Simulation summary

Q: What does r2SCAN+rVV10 give for niobium monoarsenide in P-6m2, No. 187?
A: The net magnetic moment is 0.00 μB/atom.

Task: estimate the DFT (PBE) result for Sc6Ni5Al7 in P-6.
Answer: net magnetic moment 0.00 μB/atom

Q: What does r2SCAN+rVV10 give for KTl2Ag3S3 in R-3c, No. 167?
A: The net magnetic moment is 0.00 μB/atom.

Q: What does r2SCAN meta-GGA give for RbCd2Tl2 in I4/mmm, No. 139?
A: The net magnetic moment is 0.00 μB/atom.